First-principles data

formula & case & theory & remark & result \\
\hline
clean (110) surface of GaAs & surface Ga atom (bonded to 3 As, and to S of the adsorbate; 0.2 Å below the adsorbate-free surface's top heavy atom) beside the adsorbed product of the step H2S → SH* + H* (H2S dissociates at a bond to H), adsorbed at an areal density of 0.74/nm² & r2SCAN ΔSCF on r2SCAN+rVV10 geometries & its lab check passed, but had no case like this; the product may have lower forms & Ga 2p3/2 CLS relative to the substrate component -0.07 eV; initial-state contribution to the substrate-referenced gallium 2p3/2 binding-energy shift -0.37 eV; final-state contribution to the Ga 2p3/2 core-level shift relative to the substrate peak 0.30 eV \\
bare GaN(10-10) & surface Ga atom (bonded to 3 N, and to N of the adsorbate; level with the adsorbate-free surface's top heavy atom; Ga-N 1.91 to 1.96 Å, Ga-adsorbate N 2.03 Å) beside the adsorbed product of the step NH3 → NH2* + H* (NH3 dissociates at a bond to H), coverage 1.01 per nm² & r2SCAN ΔSCF on r2SCAN+rVV10 geometries & its lab check passed, but had no case like this; the product may have lower forms & Ga 2p3/2 CLS relative to the substrate component 0.79 eV; initial-state contribution to the substrate-referenced gallium 2p3/2 binding-energy shift 0.56 eV; final-state contribution to the Ga 2p3/2 core-level shift relative to the substrate peak 0.23 eV \\
H-terminated Si$_{0.5}$Ge$_{0.5}$(100)-(2×1) (one H per dimer atom) & Ga atom (in C2H6Ga; bonded to 2 C, and to Si of the surface) of the adsorbed product of the step Si-H* + GaMe3 → Si-GaMe2* + CH4, adsorbed at an areal density of 0.82/nm² & r2SCAN ΔSCF on r2SCAN+rVV10 geometries & not checked against measurements; one random arrangement of the alloy; the product may have lower forms & Ga 2p3/2 binding energy shift relative to Ga bonded to 3 C in gas-phase trimethylgallium -1.44 eV; ground-state (initial-state) contribution to the Ga 2p3/2 binding-energy shift relative to Ga bonded to 3 C in gaseous GaMe3 0.81 eV; screening contribution to the Ga 2p3/2 binding-energy shift relative to gas-phase TMGa (Ga bonded to 3 C) -2.25 eV \\
β-Ga$_2$O$_3$(010), fluorinated to 2.9 nm⁻² terminal and 8.7 nm⁻² bridging F & surface Ga atom (bonded to 3 F and 3 O; 1.5 Å below the adsorbate-free surface's top heavy atom) beside reacted HfCl4 (split into Cl3Hf (on F and Ga) and Cl (on Ga)), adsorbed at an areal density of 0.73/nm² & HSE06 ΔSCF on r2SCAN+rVV10 geometries & its lab check passed, but had no case like this; the surface is metastable, as it has a lower form; other products may be lower & Ga 2p3/2 CLS relative to the substrate component -0.21 eV \\
non-crystalline InGaZnO$_4$ carrying 6.9 OH per nm² of surface & surface Ga atom (bonded to 4 O; 4.7 Å below the adsorbate-free surface's top heavy atom) beside the adsorbed product of the step O-H* + O-AlMeCl* → (O)2AlCl* + CH4 (earlier: AlMe2Cl monomer binds at O-H and loses Me as CH4), adsorbed at an areal density of 0.86/nm² & PBEsol ΔSCF on r2SCAN+rVV10 geometries & its lab check passed, but had no case like this; one small patch, and a learned potential made the glass; the surface is metastable, as it has a lower form; the product may have lower forms & Ga 2p3/2 CLS relative to the substrate component -0.16 eV \\
clean (001) face of HfO$_2$ in the monoclinic phase & Ga atom (bonded to 3 C, and to O of the surface) of intact adsorbed GaMe3, adsorbed at an areal density of 0.95/nm² & r2SCAN ΔSCF on r2SCAN+rVV10 geometries & not checked against measurements; the surface is metastable, as it has a lower form & Ga 2p3/2 binding energy shift relative to Ga bonded to 3 C in gas-phase trimethylgallium -1.04 eV; ground-state (initial-state) contribution to the Ga 2p3/2 binding-energy shift relative to Ga bonded to 3 C in gaseous GaMe3 0.29 eV; screening contribution to the Ga 2p3/2 binding-energy shift relative to gas-phase TMGa (Ga bonded to 3 C) -1.33 eV \\
hydroxylated rutile SnO2(110), with 4.7 terminal OH and 4.7 bridging OH per nm² & Ga atom (in CH4GaO; bonded to O and C, and to 2 O of the surface) of the adsorbed product of the step O-GaMe2* + H2O → O-GaMe(OH)* + CH4 (earlier: GaMe3 binds at O-H and loses Me as CH4), coverage 0.78 per nm² & HSE06 ΔSCF on r2SCAN+rVV10 geometries & not checked against measurements; the product may have lower forms & Ga 2p3/2 binding energy shift relative to Ga bonded to 3 C in gas-phase trimethylgallium -0.19 eV \\
bare In0.5Ga0.5As(110) & surface Ga atom (bonded to 3 As, and to Cl of the adsorbate; 0.7 Å below the adsorbate-free surface's top heavy atom) beside intact adsorbed Cl2, coverage 0.69 per nm² & r2SCAN ΔSCF on r2SCAN+rVV10 geometries & its lab check passed, but had no case like this; the alloy is an ordered stand-in; at best metastable, as a reacted form is lower & Ga 2p3/2 CLS relative to the substrate component 0.26 eV; initial-state contribution to the substrate-referenced gallium 2p3/2 binding-energy shift 0.09 eV; final-state contribution to the Ga 2p3/2 core-level shift relative to the substrate peak 0.17 eV \\